DFT-r2SCAN gives a (111)-oriented diamond cubic Si surface (Fd$\bar{3}$m, #227) a work function of 4.70 eV. In experiments on the (111) surface of Si (Fd-3m), the work function is 4.7 eV (single crystal, (111) face, 298 K, clean 7x7 surface).
PBE gives the Pt/Os/Pd(111) slab at T = 150 °C with an applied strain of −1% a d-band centre of -2.92 eV, a lowest exchange energy with the second layer of 0.13 eV, a CO adsorption energy of -1.49 eV, a M-CO stretch of atop CO of 476 cm⁻¹ and a C-O stretch of atop CO of 2068 cm⁻¹.